Migration of the O interstitial in Ti (titanium) [No. 194] (rate-limiting transition state for 3D diffusion, O adjacent to 4 Ti) was studied in DFT-r2SCAN, where its minimum O-Ti distance equals 1.90 Å, its distance from O to the nearest ideal Ti lattice site equals 1.64 Å and its jump length of O equals 2.05 Å.

Within r2SCAN-D4/SMD//B3LYP-D4, Si-H bond oxidation by aqueous HO₂⁻ (SiGe cluster model Si(GeH₃)(SiH₃)₂-H) (microsolvated by 3 additional H2O, c(etchant) = 1 mol/L, oxidation in multiple steps) (remark: this method missed its lab check) is found to have an effective activation Gibbs energy at 25 °C (maximum rise above the lowest preceding minimum, reactants included) of 44.2 kJ mol⁻¹ and a per-bond log10 TST rate (rate in s⁻¹) for 1 M etchant at T = 25 °C of 5.0.

tetragonal HfO₂ in P42/nmc with Al at 12.5% and Ce at 6.25% of the cation sites and O vacancies at 3.12% of the O sites for charge neutrality (0 GPa, Hf₂₆Al₄Ce₂O₆₂ quasirandom supercell, single configuration) was studied in HSE06 on r2SCAN+rVV10 geometries (remark: not checked against measurements; the tetragonal cell is distorted, and is tetragonal only on average), where its highest occupied level relative to that of the polar Pca2_1 phase, aligned at the anions equals -0.05 eV and its conduction band minimum relative to that of the polar Pca21 phase (aligned at the anions) equals 0.36 eV.

Within DFT-r2SCAN, a single Cl-for-O substitution in an amorphous oxide with cation composition In:Ga:Zn = 3:1:1 (parent site O, CN = 3: Ga 1.83 Å, In 2.07 Å, In 2.20 Å, Fermi level: CBM, references: ½Cl₂, ½O₂) (remark: a learned potential made the glass; not checked against measurements; one site in one model; in a larger cell the conduction band may take its electrons; includes a lasting rearrangement of the glass) is found to have a formation energy of the defect in the -1 charge state of 3.61 eV.

Within r2SCAN-D4//ωB97X-D3(BJ), the gas-phase electron-impact dissociative ionization V(NH₂) + e⁻ → NH₂⁺ + V + 2e⁻ (remark: not checked against measurements; a ground state's spin is unsure) is found to have a 0 K thermochemical threshold energy of 15.04 eV.

Within RPBE//rev-vdW-DF2, the reaction PhEt* + O* → cyclo[C(CHCH3)CHCHCHCHCH]* + OH* on Mo(111) (PhEt: ethylbenzene) is found to have an activation energy Ea (reference: reactants adsorbed separately) of 0.66 eV.

The reaction [C6H14Si]H* + RuO4 → [C6H14Si]ORuO2(OH)* at a full inhibitor layer of butyl(dimethylamino)dimethylsilane (bound by SiMe2(nBu)(NMe2) + H* → SiC6H15* + C2H7N; 0.7 per nm²) on methylated amorphous SiO₂ with 2.8 × 10¹⁴ Si-CH₃/cm² and 1.4 × 10¹⁴ OH/cm² (SiOCH model) (10 Pa gas pressure, 1.45 nm² cell) was studied in transition-state theory on optB88-vdW//r2SCAN+rVV10 (remark: not checked against measurements; one patch of a glass that a learned potential made; the slab may have a lower form; with estimated vibrations), where its Ea(from adsorbed state, 250 °C) in the Arrhenius rate law equals 0.96 eV, its log10 of the forward rate constant from the adsorbed state (s⁻¹) at 250 °C equals 3.4, its log10 of the reverse rate constant in s⁻¹ at 250 °C equals -0.4 and its log10 of the reaction probability per impingement at T = 250 °C equals -7.9.

Within RPBE, a single Ta adatom on the Ni(111) surface (remark: the same calculation in r2SCAN+rVV10 missed its lab check on metal adatoms) is found to have an Ead, free-atom reference (negative for exothermic adsorption) of -5.912 eV.

A Ga atom (neighbours O at 1.83, 1.87, 1.90 and 1.91 Å; nearest metal Ga at 2.91 Å; 1.85 Å from the defect) at an O vacancy (charge +1; the missing O was bonded to 3 Ga; nearest metals Ga at 1.7 Å, Ga at 1.9 Å, Ga at 2.1 Å, Ga at 2.8 Å and Zn at 3.1 Å) in amorphous Ga-Zn-O with Ga:Zn = 5:1 was studied in DFT-r2SCAN (remark: a learned potential made the glass; this form is never the stable one in HSE06), where its s-projected atomic spin population (PAW sphere) equals 0.012 electrons, its np↑ − np↓ within the atomic PAW sphere equals 0.020 electrons and its on-site d spin population (PAW sphere) equals 0.013 electrons.

the product complex of the gas-phase ligand exchange WCl6 + AlH(CH3)2 → WHCl5 + Al(CH3)2Cl (singlet) was studied in r2SCAN-D4//ωB97X-D3(BJ) (remark: not checked against measurements), where its enthalpy minus the summed enthalpies of the isolated reactants, all at 298 K equals -133.4 kJ mol⁻¹.

near-interface oxygen vacancy in a-HfO₂/a-InGaZn₄O₇ (2.9 Å into the amorphous InGaZn4O7 from interface 2, total charge 0, reaction: the O vacancy + H2 → 2 H on its cations) was studied in HISS + transition-state theory with a kT/h prefactor (remark: one path at one site in one model; the reactants have a lower arrangement; not checked against measurements), where its log10 kf (kf in s⁻¹, ZPE-corrected) at 125 °C equals 7.3 and its log10 kf (kf in s⁻¹, ZPE-corrected) at 400 °C equals 9.8.

a single F-for-O substitution in an amorphous oxide with cation composition In:Ga:Zn = 2:2:1 (O site, d(O–Ga) = 1.83, 1.99 Å and d(O–In) = 2.14 Å in the pristine structure, EF = E_CBM, chemical potentials from ½F₂ and ½O₂) was studied in DFT-r2SCAN (remark: a learned potential made the glass; not checked against measurements; one site in one model; in a larger cell the conduction band may take its electrons), where its formation energy of the defect in the -1 charge state equals 0.99 eV.

An O atom (bonded to 2 Ga and 1 Zn; to 1 In, 2 Ga and 1 Zn without the defect; 3.22 Å from the defect) at interstitial H (charge +1; as a hydroxyl; nearest metals In at 2.6 Å, In at 2.7 Å, Ga at 3.0 Å, Ga at 3.0 Å and Zn at 3.4 Å) in InGaZnO₄ in the amorphous phase was studied in LAK on r2SCAN geometries (remark: such values missed their lab check; a learned potential made the glass), where its ¹⁷O QCC (C_Q) equals 3.51 MHz.

a regular O atom near the interface of amorphous Al2O3 on amorphous In3GaZn2O8 (6.8 Å into the amorphous In3GaZn2O8 from interface 1, total charge +1, reaction: O-H → H on another O, sought towards the channel's middle) was studied in DFT-r2SCAN (remark: one path at one site in one model; the start is hardly a minimum; the products have a lower arrangement; not checked against measurements), where its EFS − EIS equals -0.13 eV.

polar orthorhombic Hf₀.₅Zr₀.₅O₂ (S.G. 29, Pca21), 1.56% O site vacancies, uncompensated ((001) epitaxial film, -2% biaxial strain, alloy modeled by one Hf₁₆Zr₁₆O₆₃ SQS) was studied in DFT (LDA) (remark: not checked against measurements), where its average low-frequency dielectric constant at constant strain equals 21.6, its out-of-plane static dielectric constant at fixed strain equals 22.6, its mean electronic dielectric constant equals 5.57, its εaa(0) at fixed strain, a being the long axis equals 19.0, its constant-strain static dielectric constant, b-axis component equals 23.1 and its low-frequency dielectric constant along [001], the polar axis, at constant strain equals 22.6.

a two-atom system of uncharged Se and In in free space (lowest electronic state found, unrestricted calculation) was studied in scalar-relativistic r2SCAN, where its expectation value of S² at a separation of 0.8 Å equals 0.75, its expectation value of S² at a separation of 0.9 Å equals 0.75, its expectation value of S² at a separation of 1 Å equals 0.75, its expectation value of S² at a separation of 1.1 Å equals 0.75, its expectation value of S² at a separation of 1.2 Å equals 0.75 and its expectation value of S² at a separation of 1.3 Å equals 0.75.